DFT results

With r²SCAN, we obtain for ordered Mg0.375Cd0.375Zn0.25O (Amm2, #38) a calculated largest E_g near the Fermi energy of 1.114 eV and a calculated energy of the lowest unoccupied state relative to the highest occupied state of 1.114 eV.

With r²SCAN, we obtain for Ag8Sn (I4/mmm) a cell parameter a of 8.784 Å and a lattice parameter c of 4.183 Å.

Calculations on TcSrO3 (C2/m, #12) with LDA (remark: doubtful) yield a hole conductivity effective mass (directional harmonic mean) of 2.012 m₀.

Experimentally, undoped ZnO (P63mc) has a band gap of 3.2 eV (bulk). With PBEsol, we obtain for Cr substituting for Zn in wurtzite ZnO (P63mc) (1 in 24) (remark: doubtful: the moment doesn't fit the electron count, so bands are partly filled on this k-mesh) a calculated largest E_g near the Fermi energy of 0.795 eV and a calculated energy of the lowest unoccupied state relative to the highest occupied state of 0.000 eV.

Calculations on ZnIr2Fe (P4/mmm, #123) with PBEsol+DMFT yield a largest persistent d-electron local moment in the paramagnet of 1.344 μB and a maximum equal-time d-shell moment of 2.171 μB.

Calculations on an InSrP(100) slab (Pnma, #62) (14.8 Å film) with PBEsol yield a γ_surf of 0.8 J/m2.

Calculations on Al2AgCuSTe3 (P1, #1) with MACE-MPA-0 (machine-learned potential) yield a G_H of 18.77 GPa, an isotropic Young's modulus in the Voigt–Reuss–Hill (VRH) scheme of 49.81 GPa, a maximum zone-centre phonon frequency ω_max of the modelled cell of 348.4 cm^-1, a Cu2Al2STe3–Ag2Al2STe3 mixing energy (C2 endmembers as reference) of 6.299 meV per atom, a VRH Poisson's ratio of 0.327 and a polycrystalline P-wave velocity of 3.869 km s⁻¹.

With PBEsol, we obtain for a neutral vacant Ca site (VCa) in NiIrCa (C2/m, #12) (36-atom cell) an average DOS within approximately ±0.4 eV of the Fermi level of 0.823 states/eV per atom.

With SOGGA, we obtain for a Sn4Pd2La3(010) slab (C2/m, #12) (7.0 Å film) a vacuum work function of 3.6 eV.

With PBEsol, we obtain for a neutral Pt antisite on the Ge site (PtGe) (site 2 of 3) in InPt3Sr2Ge4 (P-4m2, #115) (30-atom cell, from the pure elements) a defect formation energy of 0.8 eV.

Calculations on Au6SrGe (R-3m, #166) with r²SCAN yield an average DOS within approximately ±0.2 eV of the Fermi level of 0.317 states/eV per atom.

With r²SCAN+SOC, we obtain for Pd substituting for Rh in RhNi3Al4 (P4/mmm) (1 in 4) a substitution energy E_sub of 0.7 eV.

Calculations on the (001) surface of RbSmC2O6 (C2/c) (13.3 Å film) with PBEsol yield a mean NN distance of 1.545 Å, a slab thickness between the outermost nuclei of 11.94 Å and a separation of the closest pair of atoms of 1.271 Å.

With LDA, we obtain for Cu2RuBa3O9 (P-3m1, #164) an average DOS within approximately ±0.4 eV of the Fermi level of 0.624 states/eV per atom and a largest atomic spin magnetic moment of 0.002 μB.

Calculations on Ta at the Cu position (TaCu) in CuSr2O3 (Immm, #71) (1 in 5) with r²SCAN yield a cell parameter a of 3.544 Å, a b lattice parameter of 3.964 Å, a lattice parameter c of 12.76 Å, a ⟨d_NN⟩ (dopant site, 4-fold coordination) of 1.946 Å and a relative variation of the volume per atom of 3.264 %.

Calculations on Hg substituting for Ga (3-fold site) in Ba5Ga5Sn (P-6m2) (1 in 20) with HSE03 yield an average DOS within approximately ±0.4 eV of the Fermi level of 0.313 states/eV per atom.

Calculations on a neutral vacant Pb site (VPb) in ordered PbSe0.5Te0.5 (I41/amd, #141) (32-atom cell) with r²SCAN+rVV10 (remark: doubtful: the moment doesn't fit the electron count, so bands are partly filled on this k-mesh) yield a total magnetic moment per cell of 0.812 μB and a largest atomic spin magnetic moment of 0.157 μB.

With PBEsol, we obtain for an ordered GaP0.5As0.5(11-20) slab (R-3m, #166) (9.8 Å film) an E_vac − E_CBM of 4.3 eV.

Calculations on CdCu2SiTe4 (Pmn21, #31) with r²SCAN yield a conduction-band effective mass of 0.11 m₀.

With TPSS, we obtain for ordered Zr0.5Ti0.5Ni2Si6 (C2/m, #12) an average DOS within approximately ±0.4 eV of the Fermi level of 0.424 states/eV per atom.

With PBEsol, we obtain for a neutral Ag antisite on the Ta site (AgTa) in AgCo4Ta (F-43m, #216) (24-atom cell, from the pure elements) a defect formation energy of 2.7 eV.

With HSE06, we obtain for a neutral Cu interstitial in Ba2TaAs3 (Cmcm) (24-atom cell) an average DOS within approximately ±0.4 eV of the Fermi level of 0.196 states/eV per atom.

With r²SCAN+rVV10, we obtain for a neutral Al vacancy in Mg2NiAl3 (P63/mmc) (36-atom cell) an average DOS within approximately ±0.4 eV of the Fermi level of 0.310 states/eV per atom.

With HSE06, we obtain for PdGdSb (P63mc, #186) (remark: doubtful: it includes the strain energy of another functional's geometry) an enthalpy of formation of -1.3 eV/atom.

With PBEsol, we obtain for Fe at the Ag position (FeAg) in chalcopyrite GaAgTe2 (1 in 8) a total magnetic moment per cell of 3.074 μB and a largest atomic spin magnetic moment of 2.688 μB.

Calculations on Ni substituting for Ru (site 1 of 3) in Sc6Ru5Fe (C2/m) (1 in 10) with HSE06 yield an average DOS within approximately ±0.4 eV of the Fermi level of 0.412 states/eV per atom, an electron spin polarization in an energy window around E_F of -8.99 %, a total magnetic moment per cell of 4.84 μB and a largest atomic spin magnetic moment of 3.135 μB.

Calculations on a Zn2Ta3N(001) slab (P4132, #213) (5.2 Å film) with r²SCAN yield an E_vac − E_CBM of 3.9 eV.

With r²SCAN+rVV10, we obtain for Ni5Pt (P4/mmm, #123) an average DOS within approximately ±0.2 eV of the Fermi level of 1.287 states/eV per atom, an electron spin polarization in an energy window around E_F of -75.08 % and a largest atomic spin magnetic moment of 0.816 μB.

With PBEsol, we obtain for the (111) surface of Ti6In2N (Fm-3m) (19.1 Å film) a calculated electronic band gap of 0.0 eV.

With LDA, we obtain for a neutral As antisite on the In site (AsIn) (site 1 of 4) in In6NP4As (R3, #146) (24-atom cell) a calculated energy of the lowest unoccupied state relative to the highest occupied state of 0.000 eV.

Calculations on a ZnAgSr2(110) slab (P4/mmm, #123) (8.2 Å film) with PBEsol yield a γ_surf of 0.6 J/m2.

With MACE-MPA-0 (machine-learned potential), we obtain for MgCsBr3 (P63/mmc, #194) an enthalpy of formation of -1.8 eV/atom.